Computed values

At the HSE06 level, herzenbergite (SSn) ((100)-plane biaxial strain: +2%) shows a computed minimum vertical band gap of 1.844 eV. When unstrained SSn (orthorhombic, Pnma) is measured, the smallest direct gap is 1.3 eV (approximate).

At the PBEsol level, K3NaS4Ti (P-43m) shows a computed minimum vertical band gap of 1.802 eV.